Computed values

Ag(NH3)CN [Pbcm] by r2SCAN+rVV10 -> 4d-projected electron count per Ag site in the occupied bands 9.7, VBM-referenced center of mass of the occupied Ag 4d partial DOS -3.34 eV, 2p-projected electron count per C site in the occupied bands 2.6, VBM-referenced center of mass of the occupied C 2p partial DOS -4.06 eV, 2p-projected electron count per N site in the occupied bands 4.0, VBM-referenced center of mass of the occupied N 2p partial DOS -4.87 eV